Simulation summary

fluorite-type germanium dioxide
functional: HISS
remark: doubtful: it includes the strain energy of another functional's geometry
energy relative to the Pa-3 structure: 625.1 meV/atom